{"compound": "[RhCl(PF3)2]2 + O3 + H2 thermal ALD of Rh on an Rh(111) substrate, reactants dosed in the order listed", "system": "doses: 10 Pa for 2 s then 100 Pa for 10 s then 100 Pa for 10 s, with 5 s purges", "method": "a mean-field microkinetic model on r2SCAN+rVV10//rev-vdW-DF2 (worse than guessing on published processes)", "remark": "this model missed its lab check; the slab's lower magnetic state isn't used; self-limited growth", "net Rh growth per cycle (200 °C) [atoms/nm²]": 3.8, "net Rh growth per cycle (300 °C) [atoms/nm²]": 5.8, "net Rh growth per cycle (400 °C) [atoms/nm²]": 7.6}